Computed values

| crystal | space group | case | method | remark | result |
|---|---|---|---|---|---|
| Si5CGe4 | R3m, no. 160 | -2% uniaxial strain parallel to [0001] | WC | - | electronic density of states near the Fermi level (within about 0.2 eV) 0.071 states/eV per atom |
| Pb2Sn2SeTe3 | R3m | - | HSE06 | without LO-TO splitting | highest Γ-point phonon frequency 142 1/cm |
| Ti6Nb2Pd3Pt | I4mm, no. 107 | - | PBEsol | - | E_f -0.45 eV atom⁻¹ |
| KC2O2 | C2/m, no. 12 | in the unit cell of RbC2O2 | PBEsol | without LO-TO splitting | highest Γ-point phonon frequency 1771 1/cm |
| TaNbRu4Ni2 | I4/mmm, no. 139 | - | mBEEF | - | average volume per atom 13.4 Å3/atom |
| D0a NbNi3 | - | +2% uniaxial strain parallel to [010] | v2-sregTM | - | electronic density of states near the Fermi level (within about 0.2 eV) 0.677 states/eV per atom |
| Ta3Ir2In3 | P-62m, no. 189 | - | PBEsol | - | electronic density of states near the Fermi level (within about 0.2 eV) 0.546 states/eV per atom; modulus of rigidity (Hill average) 81.15 GPa; Young's modulus (Voigt–Reuss–Hill average) 212.9 GPa; elastic stiffness constant C11 271.0 GPa; elastic stiffness constant C12 150.2 GPa; elastic stiffness constant C13 125.3 GPa |
| CsK2P | Fm-3m, no. 225 | - | r2SCAN+D3(BJ) | doubtful | m_h* (harmonic average over directions) 0.943 m₀ |
| SrCu2Te2 | I4/mmm, no. 139 | - | HSE06 | - | E_f -0.82 eV atom⁻¹ |
| Ga2PBi | I-42d, no. 122 | - | r2SCAN | - | average volume per atom 25.3 Å3/atom |
| Sc2CuAl | Amm2, no. 38 | - | HSE06 | - | average volume per atom 19.2 Å3/atom |
| A15 V3Ge | - | shear strain of +3.6% between the [001] and [110] directions | PBEsol | without LO-TO splitting | highest Γ-point phonon frequency 289 1/cm |